DFT results

r²SCAN gives a BaZnSb₂(301) slab in Pnma a workfunction of 3.8 eV.